Calculated properties

a free-standing (110) film of 3 cation layers cut from rock salt (Fm-3m) ZnO, bare by r2SCAN+rVV10 (remark: not checked against measurements) => energy of the crystal that it was cut from relative to the bulk wurtzite (P63mc) phase 148.0 meV per cation